Computed values

r2SCAN meta-GGA run on ZnHfSiO5 [C2/c] finished: calculated electronic band gap = 4.3 eV